Calculated properties

compound & symmetry & case & theory & remark & result \\
\hline
HCN(a) → CH(a) + N(a) on Si-terminated NbSi$_{2}$(10$\bar{1}$2) predosed to a coverage of 3.9 Cl atoms/nm² & - & 1.53 nm² cell & optB88-vdW//rev-vdW-DF2 & the same calculation in rev-vdW-DF2 missed its lab check on clean surfaces' barriers; the barrier may be far too high, as the path may not begin at the reactant's lowest pose & forward activation barrier from the adsorbed reactant 1.18 eV; reverse activation energy relative to the separately adsorbed products 2.24 eV; ΔE$_{TS}$ relative to the clean surface (gas-phase reference for both) 0.25 eV \\
subsurface interstitial O under the Ru(10-11) surface & - & the most weakly bound atom of an adsorbed layer of 4.5 O atoms/nm² (3 per cell), with the others left on the surface, most stable site 2.15 to 4.3 Å deep & r²SCAN+rVV10 on rescaled rev-vdW-DF2 geometries & the same calculation in rev-vdW-DF2 missed its lab check on pure metals & relative energy vs. surface O 3.90 eV \\
CoAl (cobalt aluminide) & Pm$\bar{3}$m & in tension along [110], other stresses relaxed & DFT (r2SCAN) & run without spin, though a magnetic state lies lower at the highest stress & length of the most stretched Co–Al bond at 0% tensile strain 2.442 Å; length of the most stretched Co–Al bond at 1% tensile strain 2.456 Å; length of the most stretched Co–Al bond at 2.5% tensile strain 2.477 Å; length of the most stretched Co–Al bond at 5% tensile strain 2.514 Å; length of the most stretched Co–Al bond at 7.5% tensile strain 2.552 Å; length of the most stretched Co–Al bond at 10% tensile strain 2.591 Å \\
reaction Hf(CH3O)(MeCp)2(CH3)* → Hf(CH3O)(MeCp)(CH3)* + (MeCp)* on Si-terminated HfSi(210) (axes b < c < a) & - & - & r²SCAN+rVV10//rev-vdW-DF2 & this method puts whole depositions too far uphill & surface reaction energy ΔE, each adsorbate in its own cell -1.12 eV \\
reaction ZrCp2* → Zr(cyclo[CCHCHCHCH])(Cp)* + H* on Al-terminated D023-ZrAl3(110) & - & - & r²SCAN+rVV10//rev-vdW-DF2 & the same calculation in rev-vdW-DF2 missed its lab check & forward activation barrier from the adsorbed reactant 0.97 eV \\
acetic acid adsorbed on fluorinated wurtzite ZnO(0001), with 5.6 bridging F per nm² & - & coverage 0.92 per nm², intact & r²SCAN+rVV10 & the slab has an unscreened polarization field; at best metastable, as a reacted form is lower in r2SCAN+rVV10 & minimum O-Zn distance between adsorbate O and surface Zn 2.27 Å; minimum H-bond length, adsorbate O-H···F (H···acceptor distance) 1.49 Å; largest Δr(C–O) upon adsorption -0.063 Å; largest Δr(O–H) upon adsorption 0.055 Å; largest adsorption-induced change in C-C bond length -0.012 Å \\
(2×1)-reconstructed Si(100) surface with one Si–NH$_{2}$ and one Si–H per dimer, all Si–NH$_{2}$ on the same side of the row & - & C atom (bonded to 2 H, C and Ga; one of 3 alike) of intact adsorbed GaEt3, coverage 0.85 per nm² & PBEsol ΔSCF on r²SCAN+rVV10 geometries & its lab check passed, but had no case like this & C 1s BE (vs. E$_{vac}$ of the adsorbate-free surface, one-point calibration to experiment) 287.53 eV \\
bilayer of H-MoSTe (S-Mo-Te from the bottom) sliding from AbA BaB to AbA CbC stacking & - & sites lettered from the bottom, anions in capitals & rev-vdW-DF2 & not checked against measurements; rough, as the gap is nearly or fully closed & change in the electrostatic potential rise from the vacuum below to the vacuum above -30.4 mV; switchable 2D polarization (half the absolute change in out-of-plane dipole moment per unit area) 0.135 pC/m \\
atomic I adsorbed on Co/Si-terminated CoSi(100) precovered with 2.6 acac per nm² & - & 1.56 nm² cell, acac: acetylacetonate & RPBE//rev-vdW-DF2 & the same calculation in rev-vdW-DF2 missed its lab check on clean surfaces; the layer rearranges into a higher form than its reference, and a lower one may exist; the clean surface's cell may differ in width & E$_{ads}$ − E$_{ads}$(clean surface), positive if weaker 0.48 eV \\
GaN (gallium nitride) & - & defect pair of a substitutional Sc impurity at the Ga site and a N interstitial, charge +1, spin 1, about Cs symmetry, nucleus: Ga with 4 N at 1.92 to 1.96 Å, 4.51 Å from the atom with the most spin, mean of 2 alike & DD-PBE0 on HSE06 geometries & - & ⁶⁹Ga nuclear quadrupole coupling eQV_zz/h -6.87 MHz; net unpaired spin inside the atomic Voronoi polyhedron 0.003 electrons \\
gas-phase formation of TiBrI$_{3}$ and HBr from TiBr$_{2}$I$_{2}$ and HI by protonolysis & - & - & transition-state theory with Eckart tunneling on ωB97M-V//ωB97X-D3(BJ) & this method missed its lab check on rates & high-pressure-limit log₁₀(reaction efficiency per collision) at 100 °C -14.0; high-pressure-limit log₁₀(reaction efficiency per collision) at 200 °C -11.8; high-pressure-limit log₁₀(reaction efficiency per collision) at 300 °C -10.3; high-pressure-limit log₁₀(reaction efficiency per collision) at 400 °C -9.3 \\
H_i defect in amorphous Ga-Sn oxide, cation ratio Ga:Sn = 1:1 & - & charge +1, as a hydroxyl whose O is bonded to Ga at 1.92 Å, Ga at 1.93 Å, with the next O 1.7 Å from H & DFT (r2SCAN) & a learned potential made the glass; this method's wavenumbers just missed their lab check & ν_O-H (harmonic) 3473 cm^-1; O–H bond length 0.978 Å; Bader atomic charge of H 0.62 e \\
a shorted capacitor of polar (Pca21) Hf0.5Zr0.5O2 (111) between Pt(111) electrodes & - & 6 cation planes thick, ordered alloy, fcc Pt strained to fit the film, abrupt single-domain model, polarization counted from cubic fluorite, polarized from bottom to top, with one O vacancy just under cation plane 3 from the bottom (by its place in the cubic fluorite), on a site that is fourfold in the bulk, one per 45 Å², neutral cell & r²SCAN+rVV10 & not checked against measurements; an electrode reconstructed; includes a local reversal of the film's polarization; includes a change in the film far from the defect; includes a slide or shear of the stack; includes the electrode's rearranging & energy of vacancy formation (uncorrected, O$_{2}$ reservoir at 0 K) 3.97 eV \\
MFM capacitor at 0 V (ferroelectric: Pca21 Hf$_{0.5}$Zr$_{0.5}$O$_{2}$ (001), both electrodes: Ni (001)) & - & 8 cation planes thick, ordered alloy, fcc Ni strained to fit the film, abrupt single-domain model, polarization counted from cubic fluorite & PBEsol on r²SCAN+rVV10 geometries & the same calculation in r2SCAN+rVV10 missed its lab check; includes any change in the interface's bonding & change in electron barrier height on polarisation reversal (pointing away from the electrode minus towards it) -0.44 eV \\
amorphous In-Ga-Zn-O (In:Ga:Zn = 1:3:6) & - & Zn atom (bonded to 4 O; 3.79 Å from the defect) at an O vacancy holding one H (charge +1; as H on metal; the missing O was bonded to 1 In, 1 Ga and 2 Zn; nearest metals Zn at 1.9 Å, Zn at 2.0 Å, Ga at 2.4 Å, In at 2.4 Å and Zn at 2.9 Å) & DFT (r2SCAN) & such values missed their lab check; a learned potential made the glass & ⁶⁷Zn C_Q 23.8 MHz; asymmetry η$_{Q}$ of the quadrupole coupling tensor 0.56 \\
AlCl2(H2O)-PH2 + H2O2 reaction in water (Al–P bond oxidation, cluster model of AlP) & - & microsolvated by 3 additional H2O, c(etchant) = 1 mol/L, oxidation in multiple steps & r²SCAN-D4/SMD//B3LYP-D4 & this method missed its lab check; includes the metal's uptake of water; the metal may hold too few waters & relative Gibbs energy of the pre-reactive complex (25 °C, separated reactants as zero) -4.3 kJ/mol; free energy of transition state TS1 above the separated reactants, transfer of 3 H, 25 °C 9.4 kJ/mol; ΔG$_{INT1}$ vs. separate reactants (bond unbroken, no new ligand other than H2O on the metal, 25 °C) -68.8 kJ/mol; G(TS2) − ΣG(isolated reactants) for the Al–O bond-forming step at 25 °C -40.1 kJ/mol; Gibbs free energy of the second intermediate (bond intact, new non-water ligand on the metal) relative to the separated reactants at 25 °C -57.4 kJ/mol; free energy of the third transition state (2 hydrogen transfers) relative to the isolated reactants at 25 °C -43.9 kJ/mol \\
Si dangling bond (backed by two Si and one O) with added NH2 near the interface of HfO2/SiO2 on Si(001) & - & 0.5 Å into the Si from interface 4, the lower (001) face of Si against SiO2 & DFT (r2SCAN) & one site in one model; shallow levels aren't counted; a lower structure may be missing; its depth differs with its charge & defect charge stable across the Si bandgap 0.00 e \\
4H-silicon carbide & - & defect pair of a substitutional B impurity at the C site and a substitutional Mg impurity at the Si site, on the quasi-cubic site of C and the quasi-cubic site of Si, net spin 0 μB at charge -1 and 1 μB at charge -2, in a metastable form at charge -1 & hybrid DFT (HSE06) & such values missed their lab check & Franck–Condon shift d$_{FC}$ in charge state -1, from the geometry of charge state -2 0.40 eV; mean number of phonons emitted (Huang–Rhys factor) on relaxing in charge state -1 from the charge -2 geometry 5.7; 1D effective phonon energy ħΩ, charge -1, -1/-2 CCD 63 meV; Franck–Condon shift d$_{FC}$ in charge state -2, from the geometry of charge state -1 0.43 eV; mean number of phonons emitted (Huang–Rhys factor) on relaxing in charge state -2 from the charge -1 geometry 5.9; 1D effective phonon energy ħΩ, charge -2, -1/-2 CCD 67 meV \\
[TeF(OH)$_{3}$(H$_{2}$O)] = [TeOF(OH)$_{2}$]⁻ + H$_{2}$O + H⁺ in water & - & - & PBE0-D3(BJ)/SMD//B3LYP-D4 with no outer waters and a literature proton hydration energy & the same calculation in ωB97M-V/SMD missed its lab check; the method's mean absolute error on like measurements is 4.1 log units & −log₁₀ K$_{a}$ (T = 25 °C) 7.2 \\
dissociation of adsorbed SiBr$_{3}$CH$_{3}$ into adsorbed SiBr$_{2}$CH$_{3}$ and adsorbed Br on the Si-terminated (021) surface of ZrSi$_{2}$ (c < a < b setting) & - & - & optB88-vdW//rev-vdW-DF2 & the same calculation in rev-vdW-DF2 missed its lab check; the saddle is mainly another motion than the bond's breaking & forward activation barrier from the adsorbed reactant 0.21 eV; TS energy vs. gas-phase reactant -0.41 eV \\
ScF3(100) at its fivefold site & - & ligand transfer F* + GaCl3 → Cl* + GaFCl2, which hands Cl to a top Sc atom (originally bonded to 5 F), 1.62 nm² cell & RPBE//r²SCAN+rVV10 & r2SCAN+rVV10 missed its lab check on barriers; no saddle was found & reaction barrier with respect to the adsorbed reactant 1.11 eV \\
IrSi & Pnma & K on Si's site, rich limits set by the pure elements or spontaneous vacancies, ignoring other compounds & PBEsol on r²SCAN geometries & not checked against measurements; may not be converged with the cell's size & defect formation energy of dissolved K, Ir-rich chemical potentials, bulk K reference 4.75 eV; defect formation energy of dissolved K, Si-rich chemical potentials, bulk K reference 6.20 eV \\
amorphous GeS$_{2}$ network & - & reaction S-S + CH3OH → S-OCH3 + H-S of one molecule with one S-S bond, at one 2.05 Å bond picked as typical, with the attacked S bonded to 1 S and 1 Ge, and the leaving S to 1 S and 1 Ge at an angle of 101° to the bond & transition-state theory on r²SCAN+rVV10 & not checked against measurements; a learned potential made the glass; may be several orders of magnitude too high; the highest of 2 saddles; no tunnelling or back reaction & log10 of the rate constant in s⁻¹ from the pre-reaction complex at 25 °C -30.7; base-10 logarithm of the per-bond reaction rate in s⁻¹ under equilibrium with the gas phase (p = 1 bar, T = 25 °C) -35.6 \\
gas-phase electron–SiF$_{3}$(OAc) collision process yielding the SiF$_{2}$(OAc)⁺ fragment ion, a neutral F atom and 2 free electrons & - & - & CCSD(T)//ωB97X-D3(BJ) & not checked against measurements & reaction threshold energy from thermochemistry at 0 K 13.49 eV \\